DFT results

| Formula | Symmetry | Case | Theory | Remark | Result |
|---|---|---|---|---|---|
| Ge4SSe3 | Cmc21 | sheet, 2 layers | rev-vdW-DF2 | - | hole mass (harmonic mean over directions) 0.280 m_e |
| rhombohedral PtS2 | R-3m | sheet, layer number N = 1 | LDA | doubtful | hole mass (harmonic mean over directions) 0.754 m_e |
| monoclinic ZnSnO3 | C2 | - | r2SCAN | doubtful | hole mass (harmonic mean over directions) 1.486 m_e |
| orthorhombic AgPbI3 | Cmc2_1 | sheet, thickness of 2 layers | rev-vdW-DF2 | - | hole mass (harmonic mean over directions) 1.427 m_e |
| monoclinic AsP5 | Cm | sheet, thickness of 2 layers | LDA | - | hole mass (harmonic mean over directions) 0.272 m_e |
| trigonal Ba3As2O2Se6 | P-3m1 | - | revTPSS | doubtful | hole mass (harmonic mean over directions) 0.676 m_e |
| Ca2V2O7 | C2/m | - | r2SCAN | doubtful | hole mass (harmonic mean over directions) 3.784 m_e |
| monoclinic PbCd2ZnSe4 | Cm | - | N12 | doubtful: the gap is so narrow that the bands may be inverted | hole mass (harmonic mean over directions) 0.491 m_e |
| W2SeTe3 | Cm | - | MVS | - | hole mass (harmonic mean over directions) 1.034 m_e |
| monoclinic ordered CsI0.5Br1.5 | Cm | - | mTASK | doubtful | hole mass (harmonic mean over directions) 2.951 m_e |
| rhombohedral BaBi2O4 | R-3m | - | PBEsol | - | hole mass (harmonic mean over directions) 1.270 m_e |
| rhombohedral SrCaNF | R3m | - | r2SCAN+SOC | doubtful | hole mass (harmonic mean over directions) 3.085 m_e |
| orthorhombic Bi2S3 | - | - | TPSS | - | hole mass (harmonic mean over directions) 2.449 m_e |
| monoclinic GaSi2GeC3N | Pm | - | PBEsol | - | hole mass (harmonic mean over directions) 0.573 m_e; shear modulus (Hill average) 154.6 GPa; Young's modulus (Hill average) 370.7 GPa; highest zone-centre vibration of the computed cell 829.5 cm⁻¹; energy of mixing from GaSi3C3N and GaGe3C3N in the Pm structure -12.77 meV/atom; Poisson's ratio (Hill average) 0.199 |
| monoclinic SnGe2SiS8 | P2 | - | PBEsol | doubtful | hole mass (harmonic mean over directions) 1.315 m_e |
| CaPb2Br6 | C2/m | - | GLLB-SC | - | hole mass (harmonic mean over directions) 1.830 m_e |